We ran RPBE on Si vacancy in Pd2Si (space group P-62m) (remark: the same calculation in r2SCAN missed its lab check on diffusion in compounds; a lower path may exist; the crystal distorts easily, so it may depend on the cell) and found that its E_m in the basal plane is 1.88 eV and its activation energy for diffusion in the basal plane (formation + migration), stoichiometric crystal at 300 °C is 3.19 eV.
When Si–vacancy pair on the Ru sublattice in Ru2Si (space group Pnma, #62) is calculated with DFT (r2SCAN) (remark: this method missed its lab check on diffusion in compounds; a lower path may exist), the migration barrier along the a axis is 1.52 eV, the sum of defect formation energy and migration barrier along a, stoichiometric crystal at 300 °C is 3.74 eV, the migration barrier along b is 1.32 eV, the b-axis diffusion activation energy, E_f + E_m, stoichiometric crystal at 300 °C is 3.54 eV, the migration barrier along the b axis relative to the lowest metastable state on the path is 1.08 eV and the migration barrier along c is 1.52 eV.
We ran DFT (r2SCAN) on V_Al–V_Mo complex in Al5Mo (space group R-3c, #167) (remark: this method missed its lab check on diffusion in compounds; a lower path may exist; uses lower magnetic states in which it wasn't relaxed) and found that its E_m in the basal plane is 3.71 eV and its activation energy for diffusion in the basal plane (formation + migration), stoichiometric crystal at 300 °C is 5.76 eV.
We ran HSE06 on r2SCAN geometries on vacancy-mediated Ag diffusion in tantalum nitride (space group P-6m2, #187) (N-site substitutional–vacancy pair, vacancy also on the N site) (remark: not checked against measurements; an upper bound; a hybrid on so coarse a k-mesh is unreliable in a metal; activation energies built on it missed their lab check) and found that its E_m in the (001) plane is 4.06 eV.
We ran r2SCAN+rVV10 on diffusion of the Si self-interstitial in bulk tetragonal MoSi2 (remark: the same calculation in r2SCAN missed its lab check) and found that its migration activation energy is 0.43 eV.
We ran DFT (r2SCAN) on H(i) migration in CaF2-type cobalt disilicide (path: the lowest for long-range travel) (remark: not checked against measurements) and found that its migration barrier E_m is 0.20 eV, its migration volume (positive if pressure raises the barrier) is 1.2 Å³, its strain derivative of the migration barrier for biaxial strain in the (001) plane (tensile positive), minimum over orientations is -81 meV/%, its maximum ∂E_m/∂ε_biax over orientations, (001) plane, tensile strain positive is 128 meV/%, its min. dE_m/dε over orientations (uniaxial stress ∥ [100], tensile ε > 0) is -91 meV/% and its max. dE_m/dε over orientations (uniaxial stress ∥ [100], tensile ε > 0) is 40 meV/%.
We ran DFT (r2SCAN) on the W adatom on the bcc W(111) surface (non-reconstructed surface) (remark: this method missed its lab check; this ideal face wouldn't be stable in equilibrium) and found that its diffusion barrier E_m is 2.61 eV.
We ran DFT (r2SCAN) on vacancy-mediated Mo diffusion in niobium carbide (space group Fm-3m, #225) (Nb-site substitutional–vacancy pair, vacancy also on the Nb site) (remark: not checked against measurements; activation energies built on it missed their lab check) and found that its migration energy for three-dimensional diffusion is 4.52 eV and its peak energy of the highest impurity–vacancy exchange step, measured from the most strongly bound impurity–vacancy pair is 4.32 eV.
We ran DFT (r2SCAN) on H(i) migration in bcc tantalum (path: the lowest for long-range travel) and found that its migration barrier E_m is 0.19 eV.
We ran DFT (r2SCAN) on Ru migration by the vacancy mechanism in Ti5Si3 (space group P63/mcm) (on Ti's site, paired with a vacancy of Ti) (remark: not checked against measurements; activation energies built on it missed their lab check) and found that its energy barrier for migration parallel to [001] is 3.01 eV, its upper-bound activation energy for migration in three dimensions is 3.77 eV and its peak energy of the highest impurity–vacancy exchange step, measured from the most strongly bound impurity–vacancy pair is 2.91 eV.
We ran DFT (PBEsol) on the Mo adatom on Si-terminated A15 Mo3Si(111) (ideal cut, lowest-energy termination) (remark: the same calculation in r2SCAN missed its lab check on pure metals' adatoms; its lowest form is Mo on Si's site plus Si adatom; a lower path may exist; this ideal face wouldn't be stable in equilibrium) and found that its diffusion barrier E_m is 1.92 eV, its ΔE_f + ΔE_m for diffusive transport, stoichiometric crystal at 300 °C is 2.45 eV and its migration barrier counted from the lowest metastable state on its path is 1.77 eV.
We ran RPBE on r2SCAN geometries on Mn(i) migration in tungsten carbide (space group P-6m2, #187) (remark: not checked against measurements) and found that its E_m in the (001) plane is 2.90 eV, its upper-bound activation energy for migration in three dimensions is 4.19 eV and its solution energy at the highest saddle point, relative to bulk Mn is 9.36 eV.
When interstitial vanadium diffusion in 4H-silicon carbide (path: the lowest for long-range travel within one plane, charge +2) is calculated with hybrid DFT (HSE06) (remark: not checked against measurements), the migration barrier E_m is 3.47 eV and the migration volume (positive if pressure raises the barrier) is 4.8 Å³.
We ran DFT (PBEsol) on the Ti adatom on the Al-terminated D0_22-Al3Ti(103) surface (bulk-terminated, minimum-surface-energy termination) (remark: the same calculation in r2SCAN missed its lab check on pure metals' adatoms; its lowest form is Ti on Al's site plus Al adatom; a lower path may exist; may include the magnetism of the slab's underside; uses lower magnetic states in which it wasn't relaxed; this ideal face wouldn't be stable in equilibrium) and found that its barrier height for migration crosswise to [010] is 1.98 eV, its activation energy Q for diffusion transverse to [010], formation plus migration, at exact stoichiometry and 300 °C is 2.97 eV and its energy barrier for migration transverse to [010] from the lowest metastable minimum on the path is 1.39 eV.
We ran DFT (PBEsol) on the Al adatom on Al/Zr-terminated CrB-type ZrAl(111) (ideal cut, lowest-energy termination) (remark: the same calculation in r2SCAN missed its lab check on pure metals' adatoms) and found that its E_m∥, migration barrier in the [10-1] direction is 0.88 eV, its diffusion activation energy parallel to [10-1], including the defect formation energy, for the stoichiometric crystal at 300 °C is 1.47 eV, its barrier height for migration crosswise to [10-1] is 1.11 eV and its activation energy Q for diffusion transverse to [10-1], formation plus migration, at exact stoichiometry and 300 °C is 1.70 eV.
When diffusion of the Ni self-interstitial along the (101) twin boundary in MnP-type NiSi is calculated with RPBE (remark: not checked against measurements), the barrier height for diffusive migration along [010] is 0.19 eV.
When V_Os–V_Al complex in Os2Al3 (space group I4/mmm, #139) is calculated with DFT (PBEsol) (remark: the same calculation in r2SCAN missed its lab check on diffusion in compounds; a lower path may exist; uses lower magnetic states in which it wasn't relaxed), the E_m in the basal plane is 1.58 eV, the activation energy for diffusion in the basal plane (formation + migration), stoichiometric crystal at 300 °C is 4.95 eV, the migration barrier along c is 3.80 eV and the defect formation energy plus migration barrier along the c axis, stoichiometric crystal at 300 °C is 7.17 eV.
We ran DFT (PBEsol) on Al–vacancy pair on the Zr sublattice in zirconium trialuminide (space group Pm-3m, #221) (remark: the same calculation in r2SCAN missed its lab check on diffusion in compounds) and found that its migration barrier E_m is 3.35 eV, its E_a of diffusion including the defect formation energy, stoichiometric compound at 300 °C is 5.77 eV and its E_m relative to the lowest metastable minimum on the path is 2.05 eV.
We ran DFT (r2SCAN) on vacancy-mediated Al diffusion in RuTi (space group Pm-3m, #221) (Ru-site substitutional–vacancy pair, vacancy also on the Ru site) (remark: not checked against measurements; a structure wasn't relaxed in its final electronic state; an upper bound; activation energies built on it missed their lab check) and found that its migration energy for three-dimensional diffusion is 4.38 eV and its peak energy of the highest impurity–vacancy exchange step, measured from the most strongly bound impurity–vacancy pair is 2.59 eV.
We ran hybrid DFT (HSE06) on N(i) migration in aluminum arsenide (path: the lowest for long-range travel, charge -1) (remark: not checked against measurements) and found that its migration barrier E_m is 1.71 eV, its migration volume (positive if pressure raises the barrier) is -3.5 Å³, its strain derivative of the migration barrier for biaxial strain in the (001) plane (tensile positive), minimum over orientations is -56 meV/%, its maximum ∂E_m/∂ε_biax over orientations, (001) plane, tensile strain positive is 64 meV/%, its min. dE_m/dε over orientations (uniaxial stress ∥ [110], tensile ε > 0) is -50 meV/% and its max. dE_m/dε over orientations (uniaxial stress ∥ [110], tensile ε > 0) is 61 meV/%.
We ran RPBE on diffusion of the Ni self-interstitial along the metastable form of the coincidence interface of NiAl(110) with N-terminated wurtzite AlN(000-1) (surface cell ratio 8:11, misorientation 12.4°, ε1 = 3.7% and ε2 = -2.7% in AlN) (remark: the same calculation in r2SCAN missed its lab check; an idealized interface; the defect's lowest form includes an antisite, and might come apart; a path might leave an antisite behind; may depend on the cell's width; the clean interface may be only metastable) and found that its barrier height for diffusive migration along [001] is 1.98 eV, its migration barrier along the easiest direction, referenced to bulk is 0.56 eV and its migration barrier in the easiest direction minus the bulk's, plus the segregation energy is -2.74 eV.
We ran DFT (PBEsol) on interstitial Zr in Zr3Al (space group Pm-3m) (remark: the same calculation in r2SCAN missed its lab check on diffusion in compounds; its lowest form is Zr on Al's site plus Al interstitial) and found that its migration barrier E_m is 0.50 eV, its E_a of diffusion including the defect formation energy, stoichiometric compound at 300 °C is 4.89 eV and its E_m relative to the lowest metastable minimum on the path is 0.43 eV.
We ran optB86b-vdW on r2SCAN geometries on Cu(i) migration in molybdenum monocarbide (space group P-6m2, #187) (remark: not checked against measurements) and found that its E_m in the (001) plane is 2.59 eV, its upper-bound activation energy for migration in three dimensions is 4.88 eV and its solution energy at the highest saddle point, relative to bulk Cu is 8.45 eV.
We ran DFT (PBEsol) on diffusion of the pair of substitutional Ge and a vacancy on Si sites along the Σ5 (310)[001] symmetric tilt grain boundary in diamond-cubic Si (with charge 0) (remark: not checked against measurements) and found that its barrier height for diffusive migration along [1-30] is 1.96 eV.
When vacancy-mediated Ru diffusion in Ti2AlN (space group P6_3/mmc, #194) (Al-site substitutional–vacancy pair, vacancy also on the Al site) is calculated with optB86b-vdW on r2SCAN geometries (remark: not checked against measurements; activation energies built on it missed their lab check), the E_m in the (001) plane is 0.79 eV and the peak energy of the highest impurity–vacancy exchange step, measured from the most strongly bound impurity–vacancy pair is 0.76 eV.
We ran DFT (r2SCAN) on vacancy-mediated Cu diffusion in dimolybdenum carbide (space group Pbcn, #60) (on the Mo site, paired with a V_Mo, axes a < c < b) (remark: not checked against measurements; activation energies built on it missed their lab check) and found that its energy barrier for migration parallel to [001] is 2.83 eV, its in-plane (010) migration barrier, upper bound is 2.84 eV, its upper-bound activation energy for migration in three dimensions is 2.93 eV and its peak energy of the highest impurity–vacancy exchange step, measured from the most strongly bound impurity–vacancy pair is 1.00 eV.
When diffusion of the Rh self-interstitial along the coincidence interface of RhAl(110) with O-terminated α-quartz SiO2(0001) (surface cell ratio 10:6, misorientation 0°, ε1 = 0.9% and ε2 = -1.1% in SiO2) is calculated with DFT (r2SCAN) (remark: this method missed its lab check; an idealized interface; metastable, as the host can rebuild around the defect; not relaxed in its magnetic state), the barrier height for diffusive migration along [1-10] is 2.36 eV, the migration barrier along the easiest direction, referenced to bulk is 1.82 eV and the migration barrier in the easiest direction minus the bulk's, plus the segregation energy is -4.79 eV.
When Vac(Al)-mediated In(Al) diffusion in aluminum (path: the lowest for long-range travel) is calculated with RPBE, the migration barrier E_m is 0.67 eV.
When Vac(Co)-mediated Mn(Co) diffusion in hcp cobalt (space group P6_3/mmc, #194) (path: the lowest for long-range travel) is calculated with RPBE, the migration barrier E_m is 0.83 eV.
We ran DFT (PBEsol) on the Ir(110) surface vacancy (fcc) (non-reconstructed surface) (remark: the same calculation in r2SCAN missed its lab check on pure metals' adatoms) and found that its E_m∥, migration barrier in the [-110] direction is 1.76 eV, its sum of the formation and migration energies for diffusion along [-110] is 2.32 eV, its barrier height for migration crosswise to [-110] is 1.76 eV and its diffusion activation energy (formation + migration) across [-110] is 2.32 eV.
We ran hybrid DFT (HSE06) on Sb migration by the interstitial mechanism in zinc-blende SiGe (space group F-43m) (an ordered alloy, path: the lowest for long-range travel within one plane, charge -1) (remark: not checked against measurements) and found that its migration barrier E_m is 0.93 eV.
When the Ni adatom on Ni-terminated δ-Ni2Si(100) (bulk-terminated, minimum-surface-energy termination) is calculated with RPBE (remark: the same calculation in r2SCAN missed its lab check on pure metals' adatoms; a lower path may exist), the barrier height for migration crosswise to [010] is 1.37 eV and the activation energy Q for diffusion transverse to [010], formation plus migration, at exact stoichiometry and 300 °C is 1.70 eV.